| Compound | Space group | System | Method | Remark | Result |
|---|---|---|---|---|---|
| Cu | - | (111)-oriented film, with a thickness of about 8 Å | DFT (PBEsol) | - | DOS within ~0.2 eV of E_F 0.331 states/eV per atom |
| YTe | P6₃/mmc, No. 194 | - | PBE+D2 | - | DOS within ~0.2 eV of E_F 0.741 states/eV per atom |
| CuO | - | (101)-oriented film, with a thickness of about 8 Å | r2SCAN meta-GGA | - | DOS within ~0.2 eV of E_F 0.691 states/eV per atom |
| W3Mo | Cmmm | (010) surface, 8.9 Å film | DFT (PBEsol) | - | DOS within ~0.2 eV of E_F 0.704 states/eV per atom |
| TaTiSi₂ (010) surface | P-6m2, No. 187 | thickness t = 7.3 Å | vdW-DF-cx | - | DOS within ~0.2 eV of E_F 0.777 states/eV per atom |
| Ag2In3 | P-3m1 | (0001) surface, 11.7 Å film | AM05 | - | DOS within ~0.2 eV of E_F 0.403 states/eV per atom |
| Ca2CuO3 | Immm | (001) surface, 6.0 Å film | DFT (PBEsol) | doubtful | DOS within ~0.2 eV of E_F 0.108 states/eV per atom |
| Li4Ag2PbBi | R3m | (11-20) surface, 4.7 Å film | DFT (PBEsol) | - | DOS within ~0.2 eV of E_F 0.369 states/eV per atom |
| Ag₂Sr (110) surface | Imma, No. 74 | thickness t = 8.2 Å | DFT (PBE) | - | DOS within ~0.2 eV of E_F 0.492 states/eV per atom |
| TiHfSi₂ | P2₁/m, No. 11 | - | DFT (PBEsol) | - | DOS within ~0.2 eV of E_F 0.286 states/eV per atom |
| HfZr5Au2Ag | Fmm2 | (100) surface, 6.9 Å film | DFT (PBEsol) | - | DOS within ~0.2 eV of E_F 1.406 states/eV per atom |
| Pt₂GeSi | Pmn2₁, No. 31 | - | DFT (PBE) | - | DOS within ~0.2 eV of E_F 0.249 states/eV per atom |
| Pt₃Sc₂Si₂ (010) surface | Pbam, No. 55 | thickness t = 13.1 Å | vdW-DF-cx | - | DOS within ~0.2 eV of E_F 0.385 states/eV per atom |
| FeB-type HfSi | Pnma | (100) surface, 6.8 Å film | r2SCAN meta-GGA | - | DOS within ~0.2 eV of E_F 0.400 states/eV per atom |
| Mg₂Li (10-10) surface | P-3m1, No. 164 | thickness t = 5.5 Å | DFT (PBEsol) | - | DOS within ~0.2 eV of E_F 0.555 states/eV per atom |
| NbSe2 | P63/mmc | sheet, 4 layers | PBE+D3(BJ) | - | DOS within ~0.2 eV of E_F 0.682 states/eV per atom |
| Sn₃Ba (0001) surface | P6₃/mmc, No. 194 | thickness t = 5.4 Å | DFT (PBEsol) | doubtful | DOS within ~0.2 eV of E_F 0.513 states/eV per atom |
| NbRu3Al2 | Cmmm | (010) surface, 19.1 Å film | DFT (PBEsol) | - | DOS within ~0.2 eV of E_F 0.452 states/eV per atom |
| Zr₂Hf₃N₅ | Immm, No. 71 | - | r2SCAN meta-GGA | - | DOS within ~0.2 eV of E_F 0.292 states/eV per atom |
| AlNi | R-3m, No. 166 | - | r2SCAN meta-GGA | - | DOS within ~0.2 eV of E_F 0.386 states/eV per atom; mean carrier speed at the Fermi energy 6.569 10⁵ m/s |
| Lu4IrCuZn2 | R-3m | (10-10) surface, 5.5 Å film | DFT (PBEsol) | doubtful | DOS within ~0.2 eV of E_F 0.773 states/eV per atom |
| D0c AlPt₃ (101) surface | - | thickness t = 8.9 Å | DFT (PBE) | - | DOS within ~0.2 eV of E_F 0.868 states/eV per atom |
| Mo₅As₄ | I4/m, No. 87 | - | DFT (PBE) | - | DOS within ~0.2 eV of E_F 0.460 states/eV per atom |
| NiAs-type SnCu | P63/mmc | (10-10) surface, 7.1 Å film | PBE+D3(BJ) | - | DOS within ~0.2 eV of E_F 0.498 states/eV per atom |
| LaNiSi2 | Cmcm | (001) surface, 6.1 Å film | DFT-LDA | - | DOS within ~0.2 eV of E_F 0.761 states/eV per atom |
| Ni₂Ge₃ (10-10) surface | P-3m1, No. 164 | thickness t = 3.5 Å | DFT (PBE) | - | DOS within ~0.2 eV of E_F 0.824 states/eV per atom |
| VFeCoAl | F-43m | (110) surface, 7.9 Å film | DFT-LDA | - | DOS within ~0.2 eV of E_F 0.792 states/eV per atom; largest local spin magnetic moment μ_spin 0.002 Bohr magnetons |
| ZnPd₃ (0001) surface | P6₃/mmc, No. 194 | thickness t = 4.5 Å | PW91 | - | DOS within ~0.2 eV of E_F 1.015 states/eV per atom |
| InBi | F-43m | (110) surface, 12.1 Å film | DFT (PBEsol) | doubtful | DOS within ~0.2 eV of E_F 0.060 states/eV per atom |
| MoP | - | (10-10)-oriented film, around 14 angstroms thick, outermost phosphorus swapped out for arsenic | BLYP | - | DOS within ~0.2 eV of E_F 0.516 states/eV per atom |
| Co (111) surface | Fm-3m, No. 225 | thickness t = 12.0 Å | DFT (PBEsol) | - | DOS within ~0.2 eV of E_F 0.909 states/eV per atom; spin polarization near the Fermi level -67.31 %; largest local spin magnetic moment μ_spin 1.795 Bohr magnetons |
| NiPtSi₂ | Pmc2₁, No. 26 | - | DFT (PBE) | - | DOS within ~0.2 eV of E_F 0.237 states/eV per atom |